Crystal	Symmetry	Case	Theory	Remark	Result
Ge in place of one Ni atom in the top plane of the Ni-terminated δ-Ni2Si(100) surface	-	axes b < a < c	RPBE on rescaled rev-vdW-DF2 geometries	the same calculation in rev-vdW-DF2 missed its lab check on pure metals	segregation energy relative to the equivalent site 4.4 Å below the surface (negative if this site is favored) -2.41 eV
carborundum	P63mc, hexagonal	substitutional Al on the C site at the (3,1) single Shockley stacking fault on the (0001) plane, 4H polytype, Zhdanov symbol read towards the Si-terminated face, charge state q = -1	PBEsol on rescaled r2SCAN geometries (VASP)	not checked against measurements; uncertain by about 0.005 eV from the potential step across the fault	energy change on moving the guest from a bulk cubic site on its lower-energy side of the polar fault to the site nearest the fault plane (negative if bound) -0.087 eV
BN	F-43m	Sb on B's site at the intrinsic stacking fault on (111), charge 0	HSE06 on r2SCAN geometries	not checked against measurements	E_seg at the site nearest the fault plane, negative for binding -0.668 eV
indium monoarsenide	F-43m, cubic	Si_In at the (111) CTB, rotational twin, charge state +1	HSE06 on r2SCAN geometries	not checked against measurements	dopant segregation energy at the site closest to the fault plane, taken from the side of the polar fault with the lower dopant energy, negative values meaning segregation is favored 0.029 eV; minimum segregation energy over sites near the planar fault, for the side of the polar fault on which the defect has the lower energy, negative if bound to the fault -0.012 eV